* Al₄NSb₃ (#121): DFT (r2SCAN) volume per atom 22.9 Å³ per atom